formula	case	functional	remark	result
clean Ru(0001)	reaction MoCl5 → MoCl4* + Cl* at a full inhibitor layer of trimethoxy(propyl)silane (bound by Si(nPr)(OMe)3 → SiC6H15O3* + ½ H2; 1.9 per nm²), 1.57 nm² cell	rev-vdW-DF2//r2SCAN+rVV10	not checked against measurements; the inhibitors move aside, over an unknown barrier	adsorbed-product state energy with respect to the isolated reactants -3.71 eV
CHCHCHCC(ads) → C2H2(ads) + CHCC(ads) on NbSi2(10-12) with Si termination	-	r2SCAN+rVV10//rev-vdW-DF2	not checked against measurements; the surface itself rearranges	reaction energy relative to isolated adsorbed species, without coadsorbate interactions 0.25 eV
amorphous TiO2 with 4.1 OH/nm²	reaction BuPO3H2* → BuPO3H2 at a full inhibitor layer of butylphosphonic acid (bound by BuPO3H2 + OH* → PC4H10O3* + H2O; 3.4 per nm²), 1.46 nm² cell	HSE06-D3(BJ)//r2SCAN+rVV10	r2SCAN+rVV10 missed its lab check on layers' densities and losses; one patch of a glass that a learned potential made	reaction energy excluding product desorption 1.19 eV; reaction energy with products at infinite separation 2.86 eV; ΔE_des (gaseous product) 1.68 eV
reaction Al(dmap)(CH3)* → Al(CH3)* + dmap* on Ni(111)	dmap: 1-dimethylamino-2-propoxide	optB88-vdW//rev-vdW-DF2	this method puts whole depositions too far uphill	reaction energy relative to isolated adsorbed species, without coadsorbate interactions 0.40 eV
the reaction Ta(CH3)2* + H* → Ta(CH3)* + CH4* on Si-terminated TaSi2(10-12)	-	rev-vdW-DF2	this method puts whole depositions too far uphill	reaction energy relative to isolated adsorbed species, without coadsorbate interactions -0.29 eV
elementary step CNH* → NH* + C* on the Ru/Si-terminated (110) surface of RuSi in the CsCl structure	-	optB88-vdW//rev-vdW-DF2	not checked against measurements	reaction energy relative to isolated adsorbed species, without coadsorbate interactions 0.16 eV
amorphous Si3N4	reaction Si-N + HF → Si-F + H-N of one molecule with one Si-N bond, at one 1.74 Å bond picked as typical, with the attacked Si bonded to 4 N, and the leaving N to 3 Si at angles of 93° and 145° to the bond	PBE0-D3(BJ) on r2SCAN+rVV10 geometries	the same calculation in r2SCAN+rVV10 missed its lab check on reaction energies; a learned potential made the glass; the molecule splits at another bond first; the attacked bond doesn't fully break	reaction energy relative to the gas-phase molecule and the pristine glass (negative = exothermic) 0.08 eV
reaction Ni(Me-amd)2* → Ni(CH3NC(CH3)NCH2)(Me-amd)* + H* on Al/Ni-terminated NiAl(110)	Me-amd: N,N'-dimethylacetamidinate	optB88-vdW//rev-vdW-DF2	this method puts whole depositions too far uphill	reaction energy relative to isolated adsorbed species, without coadsorbate interactions 0.48 eV
surface reaction AlH3Cl(ads) + MoOCl3(ads) → MoHOCl3(ads) + AlH2Cl(ads) on Mo(110)	-	RPBE//rev-vdW-DF2	this method puts whole depositions too far uphill; a bond is so stretched that an adsorbate may be little more than its pieces	reaction energy relative to isolated adsorbed species, without coadsorbate interactions -0.23 eV
reaction Al(Me-amd)(C2H5)2* → Al(C2H5)2* + Me-amd* on Al-terminated θ-CuAl2(001)	Me-amd: N,N'-dimethylacetamidinate	optB88-vdW//rev-vdW-DF2	this method puts whole depositions too far uphill	reaction energy relative to isolated adsorbed species, without coadsorbate interactions 0.35 eV
reaction H2* + Br* → HBr* + H* on Si-terminated tetragonal MoSi2(112)	-	r2SCAN+rVV10//rev-vdW-DF2	not checked against measurements	reaction energy relative to isolated adsorbed species, without coadsorbate interactions 0.79 eV
ZnCl_ads → Zn_ads + Cl_ads on the (0001) surface of cobalt	-	RPBE//rev-vdW-DF2	this method puts whole depositions too far uphill	reaction energy relative to isolated adsorbed species, without coadsorbate interactions 0.17 eV
IrCl3(ad) + SiH3(ad) → IrCl2(ad) + SiH3Cl(ad) on IrSi(011) (Si termination, b < a < c)	-	RPBE//rev-vdW-DF2	this method puts whole depositions too far uphill; a bond is so stretched that an adsorbate may be little more than its pieces	reaction energy relative to isolated adsorbed species, without coadsorbate interactions 0.50 eV
H2(ads) → 2 H(ads) on Rh(111) with 7.0 preadsorbed Cl atoms per nm²	1.01 nm² cell	rev-vdW-DF2	not checked against measurements	reaction energy relative to isolated adsorbed species, without coadsorbate interactions -0.46 eV
clean Cu(111)	reaction C6H4N3* + H2O → benzotriazole + OH* at a full inhibitor layer of benzotriazole (bound by benzotriazole → C6H4N3* + ½ H2; 4.7 per nm²), 1.48 nm² cell	RPBE//r2SCAN+rVV10	r2SCAN+rVV10 missed its lab check on layers' densities and losses; other bonds change too	overall reaction energy, separated reactants to separated products -1.37 eV; ΔE_des (gaseous product) -1.53 eV
clean W(110)	reaction [C5H4N]* + Hf(MeCp)2Me(OMe) → Me* + [C5H4N]Hf(MeCp)2(OMe)* (Hf(MeCp)2Me(OMe) = methoxo(methyl)bis(methylcyclopentadienyl)hafnium) at a full inhibitor layer of pyridine (bound by pyridine → C5H4N* + ½ H2; 4.7 per nm²), less one molecule per cell,, 1.48 nm² cell	r2SCAN+rVV10	not checked against measurements	adsorbed-product state energy with respect to the isolated reactants -0.61 eV
OH-terminated wz-CoO(0001), 5.7 bridge-bonded OH per nm², a model for cobalt's native oxide	reaction Ru(EtCp)2 → Ru(EtCp)* + EtCp* (Ru(EtCp)2 = bis(ethylcyclopentadienyl)ruthenium), 1.40 nm² cell	rev-vdW-DF2//r2SCAN+rVV10	not checked against measurements; this method nearly closes the oxide's gap	ΔE, separated reactants → adsorbed products, annealed surface 0.82 eV
formation of CH2NH* and H* from adsorbed CH2NH2 on (010)-oriented ScSi with Sc/Si surface termination (Miller indices for c < a < b)	-	rev-vdW-DF2	not checked against measurements	reaction energy relative to isolated adsorbed species, without coadsorbate interactions -0.06 eV
surface reaction SiH2I2_ads → SiH2I_ads + I_ads on CoSi(100), Co/Si termination	-	RPBE//rev-vdW-DF2	not checked against measurements; an adsorbate has partly split	reaction energy relative to isolated adsorbed species, without coadsorbate interactions -0.49 eV
fluorinated alpha-Al2O3(0001), 15.3 F/nm²	ligand transfer F* + BCl3 → Cl* + BFCl2, which hands Cl to a top Al atom (originally bonded to 3 O and 3 F; already with 2 Cl in place of as many F), 1.37 nm² cell	rev-vdW-DF2//r2SCAN+rVV10	not checked against measurements; a surface atom is also pulled from its site; the product has a lower form	overall reaction energy, separated reactants to separated products 0.91 eV; energy to desorb the gaseous product 0.10 eV
surface decomposition of AlH2Br* to AlH2* + Br* on the Al termination of Al3Ti(110)	-	r2SCAN+rVV10//rev-vdW-DF2	this method puts whole depositions too far uphill	reaction energy relative to isolated adsorbed species, without coadsorbate interactions 0.30 eV
surface reaction CHOH_ads → HCO_ads + H_ads on TiN(100), N/Ti termination	-	rev-vdW-DF2	not checked against measurements	reaction energy relative to isolated adsorbed species, without coadsorbate interactions -0.05 eV
Si(100)-(2×1), with one Br on each dimer atom	etch step (*Si)2SiBr2 + Br(g) → (*Si)SiBr3 + *Si• (Br• breaking the Si-Si back bond; once the site has reacted with 1 Br2), 1.18 nm² cell	HSE06-D3(BJ)//r2SCAN+rVV10 with a ωB97M-V cluster correction	not checked against measurements; includes the strain of a crowded layer; one ligand starts as a bridge to another atom; other bonds change too; without the halogen atom's spin-orbit coupling	ΔE_rxn (separated reactants → product) -0.55 eV
reaction HI* + O* → OH* + I* on Si-terminated tetragonal WSi2(112)	-	optB88-vdW//rev-vdW-DF2	not checked against measurements; the surface itself rearranges	reaction energy relative to isolated adsorbed species, without coadsorbate interactions -1.70 eV